Task: estimate the HSE06 result for F$_{6}$MoNaTl$_{2}$ (space group Fm-3m).
Answer: computed minimum direct band gap 2.97 eV

Q: What does HSE06 give for ordered WSe$_{0.5}$S$_{1.5}$ (space group Pm)?
A: The computed minimum direct band gap is 2.14 eV, the bandgap calculated with spin–orbit coupling (SOC) is 1.39 eV and the computed min. direct gap (incl. SOC) is 1.78 eV.

Task: estimate the HSE06 result for GePb$_{3}$Se$_{4}$ (space group R3m).
Answer: computed minimum direct band gap 0.75 eV, bandgap calculated with spin–orbit coupling (SOC) 0.40 eV and computed min. direct gap (incl. SOC) 0.40 eV

Task: estimate the HSE06 result for N$_{4}$Pr$_{2}$W (space group Fddd) (remark: 4f levels left out).
Answer: computed minimum direct band gap 2.33 eV, bandgap calculated with spin–orbit coupling (SOC) 2.15 eV and computed min. direct gap (incl. SOC) 2.30 eV

Task: estimate the HSE06 result for Ag$_{2}$O$_{4}$Sb (space group P4$_{1}$22).
Answer: computed minimum direct band gap 1.35 eV and bandgap calculated with spin–orbit coupling (SOC) 1.32 eV

Q: What does HSE06 give for AcCs$_{2}$LaO$_{4}$ (space group P2/m)?
A: The computed minimum direct band gap is 3.68 eV, the bandgap calculated with spin–orbit coupling (SOC) is 3.40 eV and the computed min. direct gap (incl. SOC) is 3.40 eV.

Task: estimate the HSE06 result for MnO$_{6}$Sb$_{2}$Se (space group C2/c).
Answer: computed minimum direct band gap 3.24 eV and bandgap calculated with spin–orbit coupling (SOC) 3.19 eV

Task: estimate the HSE06 result for C$_{10}$H$_{8}$Cl$_{2}$CuN$_{2}$ (space group P-1).
Answer: computed minimum direct band gap 3.27 eV

Q: What does HSE06 give for Li3B7O12 (space group P-1)?
A: The computed minimum direct band gap is 7.50 eV and the bandgap calculated with spin–orbit coupling (SOC) is 7.46 eV.

Task: estimate the r²SCAN result for K2Cd(CO3)2 (space group R-3m).
Answer: computed minimum direct band gap 3.32 eV

Q: What does HSE06 give for AtK$_{2}$LaO$_{6}$ (space group Fm-3m)?
A: The computed minimum direct band gap is 2.45 eV, the bandgap calculated with spin–orbit coupling (SOC) is 2.48 eV and the computed min. direct gap (incl. SOC) is 2.51 eV.

Task: estimate the HSE06 result for K2NaBAs2 (space group C2/m).
Answer: computed minimum direct band gap 2.24 eV and bandgap calculated with spin–orbit coupling (SOC) 2.12 eV